Simulation summary

reaction Al(N(CH3)2)(hfac)* → Al(N(CH3)2)* + hfac* on Al/Cu-terminated θ-CuAl2(101), hfac: hexafluoroacetylacetonate
functional: r2SCAN+rVV10//rev-vdW-DF2
remark: this method puts whole depositions too far uphill; the surface itself rearranges
reaction energy (each species adsorbed separately): 1.03 eV

step HCOOH* → COOH* + H* on hfac-precovered Ir(111) (1.9 hfac/nm²), 1.61 nm² cell, hfac: hexafluoroacetylacetonate
functional: optB88-vdW//rev-vdW-DF2
remark: not checked against measurements
reaction energy (each species adsorbed separately): -0.41 eV